First-principles data

Calculations on the point defect V_F in Ca5(BO3)3F (Cm) (in the growth limit that most favours this defect) with r²SCAN with HSE06 band edges yield an energy of defect formation with the Fermi level at the gap centre of 1.00 eV.
With r²SCAN with HSE06 band edges, we obtain for the point defect H_i in Sm(SeO3)Cl (Pnma) a ZPL (h⁺ capture at q = 0) of 3.51 eV, a lattice relaxation energy for hole capture by the 0 charge state of 1.87 eV, an average phonon energy ⟨ħω⟩ for hole trapping at a defect of charge 0 of 43 meV, a lower bound on the HR factor for hole capture at charge 0 of 43.2, a classical activation energy for non-radiative capture of a hole by the defect with charge 0 of 0.36 eV and an Eem (radiative h⁺ capture, initial charge 0) of 1.65 eV.
Calculations on Ni(VO)2(PO4)2 (P2_1/c) with r²SCAN+U yield a volume per atom of 11.2 A^3/atom.
With r²SCAN with HSE06 band edges, we obtain for the point defect N_O in CuNb13O33 (C2/m) (Wyckoff position 4i (0.18, 0, 0.11), at the chemical potential limit that most favours the defect) (remark: further charges may be stable; By its imaginary polar vibration the perfect crystal would distort at 0 K, and these numbers are for the undistorted form) an energy of defect formation with the Fermi level at the gap centre of 3.49 eV.
With r²SCAN with HSE06 band edges, we obtain for the point defect Cl_O in alpha-bismuth tetratitanate (Wyckoff site 8f, x = 0.18, y = 0.26, z = 0.72, optimal growth conditions for forming this defect) an energy of defect formation with the Fermi level at the gap centre of 1.04 eV.
Calculations on the (100) surface of filled skutterudite LaRu4As12 (Im-3) (ending in 4 As over 4 Ru) with r²SCAN yield a work function Φ of 4.83 eV.
With r²SCAN with HSE06 band edges, we obtain for the point defect B_Ge in ordered Sr0.5Ca1.5Ge (Pmc2_1) (2a site, fractional coordinates 0, 0.36, 0.76, growth limit where the defect forms most readily) a charge-state +1 formation energy (EF at the VB maximum) of 1.82 eV, a charge-state 0 formation energy (EF at the VB maximum) of 1.87 eV and a charge-state -1 formation energy (EF at the VB maximum) of 2.36 eV.
With r²SCAN with HSE06 band edges, we obtain for interstitial H in LaLuO3 (Pnma) (in the growth that favours it most) (remark: further charges may be stable) a charge-state +1 formation energy (EF at the VB maximum) of -1.64 eV and a charge-state -1 formation energy (EF at the VB maximum) of 5.52 eV.
With r²SCAN, we obtain for a substitutionally disordered alloy of Co21GaCrB6 (Fm-3m) a mean abs. μ_spin in Co spheres of 1.41 μ_B, a mean abs. μ_spin in Cr spheres of 2.44 μ_B and a mean abs. μ_spin in B spheres of 0.08 μ_B.
With HSE, we obtain for the (001) surface of Sr4ScMoO8 (P2/m) (ending in 2 O over 2 Sr, from the bulk band edges) an EA of 1.88 eV.
With r²SCAN+rVV10 with HSE06 band edges, we obtain for As on Te's site in BiGeTe3 (P-31m) (in the growth that favours it most) a charge-state 0 formation energy (EF at the VB maximum) of 0.81 eV and a charge-state -1 formation energy (EF at the VB maximum) of 0.82 eV.
Calculations on Zn on Al's site next to interstitial Cu in alpha-Al2O3 (R-3c) with HSE (remark: Zn_Al–Cu_i can rearrange into a lower defect) yield a metastable acceptor ionization energy (0/-) of 7.65 eV and a metastable (0/-) acceptor level below the conduction band of 0.45 eV.
Calculations on the Ge4SiS6 (1 0 0) surface (Cc) (S-terminated, with Ge beneath, from the bulk band edges) with HSE yield an EA of 3.74 eV.
Calculations on interstitial H in Mg2CdZn2Te5 (I-4m2) with HSE yield a (+/-) transition level above the valence band of 1.14 eV and a (+/-) transition level below the conduction band of 1.19 eV.
With HSE, we obtain for Nb on Hf's site next to interstitial N in monoclinic HfO2 (P21/c) (remark: Nb_Hf–N_i can rearrange into a lower defect; N_i can rearrange into a lower defect) a binding energy Eb (positive = bound) for (Nb_Hf–N_i) (q = +4) from Nb_Hf (q = +1) + N_i (q = +3) of 0.00 eV, a binding energy Eb (positive = bound) for (Nb_Hf–N_i) (q = +3) from Nb_Hf (q = +1) + N_i (q = +2) of -0.36 eV, a binding energy Eb (positive = bound) for (Nb_Hf–N_i) (q = +2) from Nb_Hf (q = +1) + N_i (q = +1) of 0.05 eV and a binding energy Eb (positive = bound) for (Nb_Hf–N_i) (q = 0) from Nb_Hf (q = +1) + N_i (q = -1) of 0.70 eV.
With r²SCAN+rVV10 with HSE06 band edges, we obtain for the point defect Pt_i in rubidium hexachloroplatinate (Rb2PtCl6) (Fm-3m) (in the growth limit that most favours this defect) (remark: further charges may be stable) an energy of defect formation with the Fermi level at the gap centre of 1.92 eV.